crystal & symmetry & theory & remark & computed bandgap [eV] \\
\hline
Ni$_2$WC$_8$N$_8$ & I4/mcm & HSE06 & - & 2.53 \\
AuNi$_2$AgO$_4$ & P$\bar{6}$m2 & HSE06 & - & 0.00 \\
In$_4$ZnSr & Cmcm & r2SCAN & - & 0.00 \\
TlBeCrTe3 & P21/m & HSE06 & - & 0.87 \\
La$_5$As$_4$N & I4 & HSE06 & - & 0.24 \\
BaV$_2$P$_4$O$_{14}$ & C2/c & HSE06 & - & 3.20 \\
Pt$_2$Ru$_2$Ni & I4/mmm & HSE06 & - & 0.00 \\
Ru$_2$Ba$_3$O$_7$ & I4/mmm & HSE06 & - & 0.00 \\
AgK$_2$Cs$_3$Sb$_2$ & R$\bar{3}$m & HSE06 & - & 1.76 \\
orthorhombic langbeinite-type K$_2$Cd$_2$S$_3$O$_{12}$ & - & HSE06 & - & 5.90 \\
CoSmB$_5$O$_{10}$ & P2$_1$/c & HSE06 & 4f levels left out & 5.02 \\
ScIn(PO4)2 & I-4m2 & HSE06 & - & 5.95 \\
TaVW6 & P4/mmm & r2SCAN & - & 0.00 \\
InRbS$_2$ & C2/c & HSE06 & - & 3.28 \\
AgInCl5 & C2/c & HSE06 & - & 1.55 \\
In$_2$MgF$_4$ & C2/c & HSE06 & - & 1.81 \\
Ru$_7$Mg$_2$O$_{18}$ & P$\bar{1}$ & HSE06 & - & 0.96 \\
AgCsF$_3$ & I4/mmm & HSE06 & - & 1.31 \\
Re$_2$O$_4$Cl$_5$ & P1 & HSE06 & - & 2.23 \\
CrCoO$_4$ & I4$_1$md & HSE06 & - & 0.00 \\
NaHS$_3$ & P2$_1$ & HSE06 & - & 2.75 \\
PbFCl-type PrOCl & P4/nmm & HSE06 & 4f levels left out & 5.99 \\
BaAs$_2$S$_4$ & Cc & HSE06 & - & 2.81 \\
FeBi$_2$F$_8$ & C2/m & HSE06 & - & 3.12 \\
tetragonal CaYMn₄Ge₄ (calcium yttrium manganese germanide) & P4/mmm, tetragonal & r2SCAN & - & 0.00 \\
TlCoPaS3 & Cmcm & r2SCAN & - & 0.00 \\
C$_4$H$_9$NO$_3$ & P2$_1$2$_1$2$_1$ & HSE06 & - & 6.95 \\
monoclinic Rb₂Rh₂US₆ (rubidium rhodium uranium sulfide) & C2/m, monoclinic & HSE06 & - & 1.85 \\
YSb$_5$O$_{12}$ & R$\bar{3}$m & r2SCAN & - & 3.90 \\
MoCd$_2$LiF$_8$ & Cmmm & HSE06 & - & 3.00 \\
Rh$_6$MoMg$_5$ & Immm & r2SCAN & - & 0.00 \\
Na3Ce3SnS8 & R-3m & HSE06 & - & 1.14 \\